First-principles data

Q: What does DFT-r2SCAN give for K4AuBr2Cl [P2/m, monoclinic] (on the lattice of Rb4AuBr2Cl)?
A: The lowest optical phonon at the zone centre (negative if imaginary) is 35.53 cm⁻¹, the mean electronic relative permittivity is 2.527 and the long-wavelength refractive index (mean over directions) is 1.589.

Q: What does DFT-HSE06 give for TiPdAu intermetallic [I4mm, tetragonal] (-1% biaxial strain in the (110) plane)?
A: The lowest optical phonon at the zone centre (negative if imaginary) is 133.4 cm⁻¹.

Q: What does PET-OMat-S (machine-learned potential) give for Ni5Tl intermetallic [Cmmm, orthorhombic]?
A: The lowest optical phonon at the zone centre (negative if imaginary) is 99.39 cm⁻¹.

Q: What does MACE-MPA-0 (machine-learned potential) give for ScMo5 intermetallic [C2/m, monoclinic] (at 6 GPa)?
A: The lowest optical phonon at the zone centre (negative if imaginary) is 133.3 cm⁻¹.

Q: What does DFT-PBEsol give for strontium monoxide [P63mc, hexagonal]?
A: The lowest optical phonon at the zone centre (negative if imaginary) is 47.43 cm⁻¹, the mean electronic relative permittivity is 3.409, the long-wavelength refractive index (mean over directions) is 1.846 and the birefringence (extraordinary less ordinary index) is 0.015.
In the lab, SrO (Fm-3m) shows a refractive index of 1.87 (at 589.3 nm, 293 K). In the lab, SrO (rocksalt, Fm-3m) shows an electronic permittivity of 3.46.

Task: estimate the DFT-PBEsol result for potassium scandium cadmium fluoride (KScCdF6) [P312, trigonal].
Answer: lowest optical phonon at the zone centre (negative if imaginary) 68.72 cm⁻¹, mean electronic relative permittivity 2.132, long-wavelength refractive index (mean over directions) 1.460 and birefringence (extraordinary less ordinary index) -0.088

Q: What does DFT-r2SCAN give for Mg2SnGeN4 [Pmn21, orthorhombic] (-0.5% uniaxial strain along [100])?
A: The lowest optical phonon at the zone centre (negative if imaginary) is 106.7 cm⁻¹, the mean electronic relative permittivity is 5.107 and the long-wavelength refractive index (mean over directions) is 2.260.

Task: estimate the DFT-r2SCAN result for magnesium cadmium zinc telluride (MgCd2Zn2Te5) [Imm2, orthorhombic].
Answer: lowest optical phonon at the zone centre (negative if imaginary) 31.33 cm⁻¹, mean lattice thermal conductivity at 300 K 5.070 W/(m K) and mean lattice thermal conductivity at 300 K with a single isotope of each element 5.190 W/(m K)

Q: What does DFT-PBEsol give for BaHOI [P63mc]?
A: The lowest optical phonon at the zone centre (negative if imaginary) is 14.37 cm⁻¹, the mean electronic relative permittivity is 3.536, the long-wavelength refractive index (mean over directions) is 1.880 and the birefringence (extraordinary less ordinary index) is 0.021.

Task: estimate the DFT-PBEsol result for Ge3C [P-4m2, tetragonal].
Answer: lowest optical phonon at the zone centre (negative if imaginary) 97.38 cm⁻¹

Q: What does DFT-r2SCAN give for tungsten silicide [P6422, hexagonal] (on the lattice of MnSi2)?
A: The lowest optical phonon at the zone centre (negative if imaginary) is 173.8 cm⁻¹.

Q: What does PET-OMAD-S+D3(BJ) (machine-learned potential) give for Tl2GaAl2N5 [I-4m2]?
A: The lowest optical phonon at the zone centre (negative if imaginary) is 49.81 cm⁻¹.

Task: estimate the PET-MAD-S 1.6 (machine-learned potential) result for Na2SrSbH [P4/mmm, tetragonal].
Answer: lowest optical phonon at the zone centre (negative if imaginary) 74.96 cm⁻¹

Task: estimate the PET-MAD-S 1.6 (machine-learned potential) result for Cu2ZnPbO4 [C2/m].
Answer: lowest optical phonon at the zone centre (negative if imaginary) 74.30 cm⁻¹

Q: What does GFN1-xTB (tight binding) give for Si3Ge7 [R3m]?
A: The lowest optical phonon at the zone centre (negative if imaginary) is 41.56 cm⁻¹.

Task: estimate the DFT-r2SCAN result for ordered GaSb0.75P0.25 [P-43m, cubic] (-1.5% uniaxial strain along [111]).
Answer: lowest optical phonon at the zone centre (negative if imaginary) 63.25 cm⁻¹

Task: estimate the DFT-PBEsol result for Ge2PtS2Te [P3m1, trigonal].
Answer: lowest optical phonon at the zone centre (negative if imaginary) 53.50 cm⁻¹

Q: What does DFT-PBEsol give for tantalum niobium tungsten silicide (TaNbWSi6) [Fmm2, orthorhombic]?
A: The lowest optical phonon at the zone centre (negative if imaginary) is 119.4 cm⁻¹, the electron-phonon coupling constant λ is 0.230 and the electrons' mean free path at 300 K is 13.78 nm.

Task: estimate the r2SCAN+D3(BJ) result for ε-indium(II) selenide (+1.6% uniaxial strain along [0001]).
Answer: lowest optical phonon at the zone centre (negative if imaginary) 15.20 cm⁻¹

Q: What does DFT-r2SCAN give for LaNiGa5 intermetallic [P4/mmm, tetragonal]?
A: The lowest optical phonon at the zone centre (negative if imaginary) is 12.87 cm⁻¹.

Q: What does DFT (LDA) give for ZrPtPb intermetallic [F-43m, cubic]?
A: The lowest optical phonon at the zone centre (negative if imaginary) is 146.0 cm⁻¹.

Q: What does DFT-PBEsol give for TiNbC2 [P-6m2]?
A: The lowest optical phonon at the zone centre (negative if imaginary) is 282.9 cm⁻¹, the resistivity from phonons at 300 K (in the basal plane) is 37.83 μΩ cm, the resistivity from phonons at 300 K (along c) is 7.093 μΩ cm, the electron-phonon coupling constant λ is 0.493 and the electrons' mean free path at 300 K is 8.866 nm.

Q: What does DFT-r2SCAN give for Ca4Pt2FeNiN2 [I4/mmm, tetragonal]?
A: The lowest optical phonon at the zone centre (negative if imaginary) is 37.03 cm⁻¹.

Task: estimate the DFT-r2SCAN result for YIr2Sn intermetallic [I4/mmm, tetragonal].
Answer: lowest optical phonon at the zone centre (negative if imaginary) 115.6 cm⁻¹